Computed values

compound & space group & system & method & result \\
\hline
ordered Cd$_{0.2}$Hg$_{0.8}$S & Imm2, #44 & - & r²SCAN0 & calculated lowest direct band-gap energy E$_{dir}$ 1.442 eV \\
RhSrKF$_{6}$ & P312, #149 & +1.5% isotropic strain within the (11$\bar{2}$0) plane & DFT (PBEsol) & frequency of the lowest Γ-point optical mode (negative values denote imaginary frequencies) -37.88 1/cm; one-third of the trace of the high-frequency dielectric tensor 2.406; long-wavelength index of refraction (isotropic average) 1.551 \\
ZnIr$_{2}$Sc$_{3}$ & P4/mmm, #123 & - & PET-OMAD-S (machine-learned potential) & G$_{VRH}$ 58.25 GPa; Hill Young's modulus E$_{H}$ 151.1 GPa; C$_{11}$ 172.0 GPa; C$_{12}$ 112.6 GPa; C$_{13}$ 93.69 GPa; C$_{33}$ 172.8 GPa \\
WRuCoNi & Pmmm & +3% biaxial strain in the (001) plane, other dimensions held & r²SCAN+rVV10 & near-Fermi-level density of states (DOS, window half-width ≈ 0.2 eV) 0.680 states/eV per atom; average electron speed at the Fermi level 3.496 10⁵ m/s; spin polarization around the Fermi energy 23.74 %; largest on-site spin moment 1.451 Bohr magnetons; strain energy per atom 41.27 meV atom⁻¹; mean in-plane stress (negative in compression) 16.22 GPa \\